- In2AlAsSb2 (P3m1): PBE+D4 E_form -0.11 eV/atom
- Ti2MnFe (P4/mmm): DFT-PBE total magnetic moment per atom 0.14 μ_B/atom
- MgCuO2 (Pmc21): PET-OMat-S (machine-learned potential) (remark: without LO-TO splitting) highest optical phonon frequency at Γ 553 1/cm
- Mn2Al3Si2 (manganese aluminum silicide) (Pnma): DFT-PBE total magnetic moment per atom 0.28 μ_B/atom